Calculations on La2Pt4AlSi3 (space group P-4m2) with r2SCAN meta-GGA yield a 11 component of the elastic stiffness tensor in Voigt notation of 224 GPa, a 12 component of the elastic stiffness tensor in Voigt notation of 88.3 GPa, a 13 component of the elastic stiffness tensor in Voigt notation of 122 GPa, a 33 component of the elastic stiffness tensor in Voigt notation of 217 GPa, a 44 component of the elastic stiffness tensor in Voigt notation of 72.9 GPa and a 66 component of the elastic stiffness tensor in Voigt notation of 20.5 GPa.
Calculations on tetragonal Ca₂RuIrSi₂ (space group P4̄m2, #115) with r2SCAN meta-GGA yield a 11 component of the elastic stiffness tensor in Voigt notation of 214 GPa, a 12 component of the elastic stiffness tensor in Voigt notation of 66.6 GPa, a 13 component of the elastic stiffness tensor in Voigt notation of 44.2 GPa, a 33 component of the elastic stiffness tensor in Voigt notation of 83.7 GPa, a 44 component of the elastic stiffness tensor in Voigt notation of 43.3 GPa and a 66 component of the elastic stiffness tensor in Voigt notation of 101 GPa.
Calculations on hexagonal Sc₈Se (space group P6̄2m, #189) with r2SCAN meta-GGA yield a magnetic moment of 0.00 μ_B/atom.
With r2SCAN meta-GGA, we obtain for tetragonal Pt₉Zn₂In (space group P4/mmm, #123) a real relative permittivity (n² − k²) at 633 nm of 3.0 and an imaginary permittivity ε″ at 633 nm of 35.
With r2SCAN shifted to the HSE06 gap, we obtain for rhombohedral Zn₃BeS₄ (space group R3m, #160) a long-wavelength index of refraction of 2.27, a clamped-ion dielectric permittivity ε(∞) of 5.14, an index of refraction at 589 nm of 2.34, a long-wavelength birefringence of 0.020, a birefringence value (Δn) at λ = 589 nm of 0.022 and an Abbe number Vd of 23.
With r2SCAN meta-GGA, we obtain for HgPd2PtO6 (space group Cmmm) a ρ × λ (worst axis) of 532 ×10⁻¹⁶ Ω m².
With r2SCAN+rVV10, we obtain for trigonal MgSe₂O₆F₂ (space group P3̄, #147) a hole effective mass in the ab plane of 6.1 m₀ and a c-axis hole effective mass of 41 m₀.
With r2SCAN meta-GGA, we obtain for orthorhombic Zr₂TiAu (space group Ama2, #40) a g(EF) of 0.90 per eV per atom.
Calculations on CrTa2O5N (space group Pc) with r2SCAN+U yield an electron DOS mass mde of 1.4 m₀, a Nc at 300 K of 4.2e+19 cm^-3, an energy offset of the next same-spin conduction band of 0.02 eV, a hole effective mass mh* of 11 m₀, a DOS effective mass m*_DOS (holes) of 8.8 m₀ and a NV (300 K) of 6.5e+20 cm^-3.
With r2SCAN meta-GGA, we obtain for hexagonal Sc₃Ru₃SiSb₂ (space group P6̄2m, #189) a dip position in the reflection spectrum of 470 nm and a reflectivity at the dip of 46 %.
With r2SCAN meta-GGA, we obtain for tetragonal LiTa₂Ru₃ (space group P4/mmm, #123) an average interband ε₂ between 800 and 2500 nm of 23.
With r2SCAN meta-GGA, we obtain for cubic TiPd₂Zn (space group Fm3̄m, #225) a minimum palladium–zinc bond distance d_min of 2.67 Å and a minimum titanium–palladium bond distance d_min of 2.67 Å.